formula & symmetry & case & method & remark & result & experiment \\
\hline
ordered ZnSe$_{0.5}$Te$_{0.5}$ & I-42d & - & DFT (PBEsol) & - & hole conductivity effective mass (directional harmonic mean) 0.220 mₑ; G$_{VRH}$ 26.16 GPa; isotropic Young's modulus in the Voigt–Reuss–Hill (VRH) scheme 68.14 GPa; second-order elastic constant C$_{11}$ 79.64 GPa; second-order elastic constant C$_{12}$ 46.23 GPa; second-order elastic constant C$_{13}$ 46.51 GPa & - \\
silicon carbide (SiC) & Cmc2$_{1}$ & - & DFT (r2SCAN) & - & hole conductivity effective mass (directional harmonic mean) 0.599 mₑ & SiC (6H, P63mc): hole mass 1 m_e \\
ordered In$_{0.25}$Ga$_{0.75}$Se & Cm & atomically thin sheet, 1 monolayer & rVV10 & - & hole conductivity effective mass (directional harmonic mean) 3.300 mₑ & - \\
AlInSe$_{3}$ & Cc & - & MGGAC & doubtful & hole conductivity effective mass (directional harmonic mean) 1.004 mₑ & - \\
SrS2O6 & R3 & - & PBEsol+D3(BJ) & doubtful & hole conductivity effective mass (directional harmonic mean) 2.304 mₑ & - \\
Cd$_{3}$BeSeTe$_{3}$ & Cm & - & SG4 & - & hole conductivity effective mass (directional harmonic mean) 0.248 mₑ & - \\
ZrHfBa$_{2}$F$_{12}$ & C222 & - & DFT (r2SCAN) & doubtful & hole conductivity effective mass (directional harmonic mean) 1.881 mₑ & - \\
PoHgSe$_{2}$ & C2/m & atomically thin sheet, 2 layers thick & MGGAC & - & hole conductivity effective mass (directional harmonic mean) 0.422 mₑ & - \\
ZrAg$_{2}$CuLiSe$_{4}$ & P-42m & - & DFT (r2SCAN) & - & hole conductivity effective mass (directional harmonic mean) 0.808 mₑ & - \\
TaGaSrO$_{5}$ & C2/c & - & mBJ & - & hole conductivity effective mass (directional harmonic mean) 3.629 mₑ & - \\
HfNAt & Pmmn & - & rVV10 & - & hole conductivity effective mass (directional harmonic mean) 0.264 mₑ; G$_{VRH}$ 28.18 GPa; isotropic Young's modulus in the Voigt–Reuss–Hill (VRH) scheme 70.11 GPa; ν (Hill average) 0.244 & - \\
CaSb$_{2}$O$_{4}$ & C2/m & - & rVV10 & - & hole conductivity effective mass (directional harmonic mean) 1.321 mₑ & - \\
ordered Cs$_{2}$As$_{0.5}$P$_{2.5}$ & Cm & - & vdW-DF3-opt1 & - & hole conductivity effective mass (directional harmonic mean) 0.673 mₑ & - \\
Ag$_{2}$CaSiS$_{4}$ & I222 & - & SCAN+rVV10 & - & hole conductivity effective mass (directional harmonic mean) 0.393 mₑ; median optical transition energy E$_{med}$ 5.954 eV & - \\
MnMg$_{2}$Cl$_{6}$ & C2/m & - & r2SCAN+rVV10 & doubtful & hole conductivity effective mass (directional harmonic mean) 1.536 mₑ & - \\
ordered Cd$_{0.75}$Zn$_{0.25}$Te & Pmc2$_{1}$ & - & SOGGA & - & hole conductivity effective mass (directional harmonic mean) 0.171 mₑ & - \\
VAu$_{3}$Se$_{4}$ & P-43m & - & hybrid DFT (HSE06) & - & hole conductivity effective mass (directional harmonic mean) 0.405 mₑ & - \\
Ga$_{2}$In$_{2}$SSe$_{3}$ & Pm & - & r2SCAN+D3(BJ) & - & hole conductivity effective mass (directional harmonic mean) 0.310 mₑ & - \\
V$_{2}$SrBa$_{2}$O$_{8}$ & R-3m & - & MS0 & - & hole conductivity effective mass (directional harmonic mean) 2.640 mₑ & - \\
SrHBr2 & Pm & - & rSCAN & - & hole conductivity effective mass (directional harmonic mean) 4.049 mₑ & - \\
Ba$_{2}$SiSe$_{2}$S$_{2}$ & P2$_{1}$/m & - & DFT (PBEsol) & doubtful & hole conductivity effective mass (directional harmonic mean) 0.442 mₑ & - \\
Ag$_{2}$Pt$_{4}$Se$_{5}$S & Cm & - & DFT (r2SCAN) & doubtful: the gap is so narrow that the bands may be inverted & hole conductivity effective mass (directional harmonic mean) 0.916 mₑ & - \\
PbSnLa$_{4}$O$_{10}$ & P2/m & - & HISS & - & hole conductivity effective mass (directional harmonic mean) 1.666 mₑ; G$_{VRH}$ 72.16 GPa; isotropic Young's modulus in the Voigt–Reuss–Hill (VRH) scheme 189.1 GPa; Γ-point frequency of the computational cell's topmost phonon branch 613.5 1/cm; mixing energy relative to La$_{2}$SnO$_{5}$ and La$_{2}$PbO$_{5}$ in the Pbam structure 1.682 meV/atom; ν (Hill average) 0.310 & - \\
Hf2SSe3 & P21/m & - & TASK & - & hole conductivity effective mass (directional harmonic mean) 0.330 mₑ & - \\